* Cu6TaNbS8 (space group P-4m2): r2SCAN (remark: without LO-TO splitting) ω_max(Γ) 436 cm⁻¹
* LuO8RbS2 (space group P2/c, monoclinic), absolute temperature 300 K: r2SCAN median group velocity of heat-carrying phonons along the direction of highest thermal conductivity 1.8 km/s, median lifetime of the phonons responsible for heat conduction along the easiest heat-flow direction 4.7 ps
* LaPtSi2 (space group Cmcm, orthorhombic): PBEsol+SOC total e–ph coupling constant 0.37, proportion of the total e-ph coupling strength λ carried by the three lowest-lying branches 15 %, critical temperature for superconductivity 0.16 K, superconducting Tc from anisotropic theory 0.18 K, Tc (McMillan) 0.19 K, T_c^AD 0.19 K
* Cu4Sn2Sr (space group I4/mcm, tetragonal): r2SCAN average on-site harmonic force constant for strontium 62 N/m, average on-site harmonic force constant for copper 76 N/m, average on-site harmonic force constant for tin 122 N/m
* MgNiP2O7 (space group C2): PBEsol+U ion-clamped dielectric constant 3.10, ε_ion 5.78, optical refractive index 1.76, optical anisotropy Δn 0.028, reflectivity below the band gap 0.076, clamped-ion polarisability 11.5 Å³ per formula unit
* Bi4Se3Te3 (space group R3m, rhombohedral), absolute temperature 300 K: r²SCAN+rVV10 phonon frequency at 50% of cumulative κ_lat (grain size 100 nm) 28 cm⁻¹, phonon frequency at 90% of cumulative κ_lat (grain size 100 nm) 104 cm⁻¹
* Al2AsSb (space group I-42d, tetragonal): r2SCAN Frohlich mass (hole) 0.57 m0, electron Fröhlich mass 0.38 m0
* CuFO3Ta (space group P-1, triclinic): r2SCAN average vibrational frequency of the copper atoms 210 cm⁻¹, average vibrational frequency of the tantalum atoms 191 cm⁻¹, average vibrational frequency of the oxygen atoms 472 cm⁻¹, average vibrational frequency of the fluorine atoms 298 cm⁻¹